[PBEsol] orthorhombic Fe2TiSi3 (space group Cmmm): elastic Debye temperature = 577.1 K